Q: What does HSE give for a neutral Au vacancy (next to 6 Au, 2 Ca and 6 La) in CaLa5Au6 (C2/m) (24-atom cell)?
A: The density of states within about 0.4 eV of the Fermi level is 0.673 states/eV per atom.

Task: estimate the DFT-LDA result for AuAs2F12 (P-1, No. 2).
Answer: density of states within about 0.4 eV of the Fermi level 0.181 states/eV per atom

Task: estimate the HSE result for Ta3W3B4 (Cm, No. 8).
Answer: density of states within about 0.4 eV of the Fermi level 0.259 states/eV per atom

Task: estimate the GGA-PBEsol result for a Zn substitutional on Ir (Zn_Ir) (14-fold site) in Zr3Ir4 (R-3, No. 148) (1 in 16).
Answer: density of states within about 0.4 eV of the Fermi level 0.643 states/eV per atom

Task: estimate the GGA-PBEsol result for Mg substituting for Ag (next to 12 Ag) in Ag3Cu4 (R-3m) (8.33% Mg).
Answer: density of states within about 0.4 eV of the Fermi level 0.283 states/eV per atom

Task: estimate the r²SCAN+SOC result for Ga substituting for Al (next to 8 Al and 4 W) in W2RuAl5 (P4/mmm) (1 in 20).
Answer: density of states within about 0.4 eV of the Fermi level 0.530 states/eV per atom

Q: What does r²SCAN give for a neutral Fe-on-P antisite (Fe_P) in YFe2GeP (I4mm, No. 107) (25-atom cell) (remark: doubtful: the cells may be in different spin or electronic states, so their differences needn't come from the stated change)?
A: The density of states within about 0.4 eV of the Fermi level is 0.599 states/eV per atom.

Task: estimate the GGA-PBEsol result for RuCu4Al5 (Cm, No. 8).
Answer: density of states within about 0.4 eV of the Fermi level 0.326 states/eV per atom

Task: estimate the HSE result for Pb substituting for Ag (next to 2 Ag, 6 Ca and 1 Sr) in SrCa3Ag4 (Pmm2) (1 in 16).
Answer: density of states within about 0.4 eV of the Fermi level 0.457 states/eV per atom

Task: estimate the r²SCAN+rVV10 result for In3Sn (I4/mmm, No. 139) (remark: doubtful).
Answer: density of states within about 0.4 eV of the Fermi level 0.379 states/eV per atom

Q: What does MS-B86bl give for Zr substituting for Hf (6-fold site) in Hf2Rh (Fd-3m) (1 in 16)?
A: The density of states within about 0.4 eV of the Fermi level is 0.861 states/eV per atom.

Task: estimate the HSEsol result for a Ge substitutional on Si (Ge_Si) in Cu7Si (Fm-3m, No. 225) (1 in 4).
Answer: density of states within about 0.4 eV of the Fermi level 0.187 states/eV per atom

Task: estimate the HSE result for a neutral Ga-on-Sc antisite (Ga_Sc) in YScGa (P4/nmm, No. 129) (24-atom cell).
Answer: density of states within about 0.4 eV of the Fermi level 0.776 states/eV per atom

Q: What does HSE give for a neutral Ga-on-Sn antisite (Ga_Sn) (site 2 of 2) in Pd9GaSn2 (I4mm, No. 107) (24-atom cell)?
A: The density of states within about 0.4 eV of the Fermi level is 0.197 states/eV per atom.

Task: estimate the GGA-PBEsol result for Sc2IrCrO8 (Cmmm).
Answer: density of states within about 0.4 eV of the Fermi level 0.450 states/eV per atom, spin polarisation near the Fermi level 21.62 % and largest spin moment on one atom 1.223 μB

Q: What does HSE give for Mg3Y3PtCuAl (P3)?
A: The density of states within about 0.4 eV of the Fermi level is 0.583 states/eV per atom.

Q: What does SOGGA give for 1T-NbSe2?
A: The density of states within about 0.4 eV of the Fermi level is 0.536 states/eV per atom.

Q: What does HISS give for neutral interstitial C (C_i) in MnFe6CoB4 (Cmm2, No. 35) (36-atom cell)?
A: The density of states within about 0.4 eV of the Fermi level is 0.228 states/eV per atom, the spin polarisation near the Fermi level is -13.73 %, the net spin moment of the cell is 61.43 μB and the largest spin moment on one atom is 3.459 μB.

Task: estimate the HSE result for a neutral vacant Si site (Va_Si) (site 8 of 10) in ordered Ge0.5Si6.5C (Cm, No. 8) (32-atom cell).
Answer: density of states within about 0.4 eV of the Fermi level 0.102 states/eV per atom

Task: estimate the AM05 result for Mg6Si2N (Fm-3m).
Answer: density of states within about 0.4 eV of the Fermi level 0.347 states/eV per atom

Q: What does r²SCAN+rVV10 give for Sn5Te7 (P-3m1, No. 164)?
A: The density of states within about 0.4 eV of the Fermi level is 0.475 states/eV per atom.

Q: What does r²SCAN+rVV10 give for Fr2WOCl5 (I4mm, No. 107)?
A: The density of states within about 0.4 eV of the Fermi level is 0.290 states/eV per atom.

Q: What does r²SCAN give for a Pb substitutional on Al (Pb_Al) (site 1 of 3) in Sr2Ag3ZnAl4 (P-4m2, No. 115) (6.25% Pb)?
A: The density of states within about 0.4 eV of the Fermi level is 0.444 states/eV per atom.

Q: What does r²SCAN+rVV10 give for a neutral vacant O site (Va_O) (site 2 of 3) in Li4Fe3CoO8 (C2/m, No. 12) (32-atom cell)?
A: The density of states within about 0.4 eV of the Fermi level is 0.168 states/eV per atom, the spin polarisation near the Fermi level is -4.81 %, the net spin moment of the cell is 25.77 μB and the largest spin moment on one atom is 3.817 μB.

Task: estimate the SOGGA result for a Hg substitutional on Zn (Hg_Zn) (next to 6 Cu and 6 Zn) in Cu4Zn5 (I4/mmm, No. 139) (1 in 15).
Answer: density of states within about 0.4 eV of the Fermi level 0.237 states/eV per atom

Q: What does r²SCAN+rVV10 give for Ta3In (Pm-3n, No. 223)?
A: The density of states within about 0.4 eV of the Fermi level is 1.150 states/eV per atom.

Q: What does r²SCAN give for an O substitutional on N (O_N) (site 1 of 4) in Hf2Ti5N7 (R-3m, No. 166) (3.57% O)?
A: The density of states within about 0.4 eV of the Fermi level is 0.379 states/eV per atom.

Q: What does DFT-LDA give for a neutral vacant N site (Va_N) (site 3 of 5) in Zr5V2C2N5 (P1, No. 1) (28-atom cell) (remark: doubtful: the cells may differ in a second way, such as a distortion that only some of them made, so their differences needn't come from the stated change)?
A: The density of states within about 0.4 eV of the Fermi level is 0.383 states/eV per atom.

Q: What does r²SCAN give for a Ga substitutional on Zn (Ga_Zn) in La6CoZn2 (P-62m, No. 189) (1 in 6)?
A: The density of states within about 0.4 eV of the Fermi level is 1.147 states/eV per atom.

Q: What does GGA-PBEsol give for a Te substitutional on Bi (Te_Bi) in wurtzite InBi (1 in 18)?
A: The density of states within about 0.4 eV of the Fermi level is 0.262 states/eV per atom.

Q: What does HISS give for HfCu4Al (F-43m, No. 216)?
A: The density of states within about 0.4 eV of the Fermi level is 0.335 states/eV per atom.

Q: What does WC give for a neutral C interstitial in Ti2ZnAl (P4/mmm) (32-atom cell) (remark: doubtful: the average over energy may be far from the value at the Fermi level itself, and can even change the other way)?
A: The density of states within about 0.4 eV of the Fermi level is 0.870 states/eV per atom.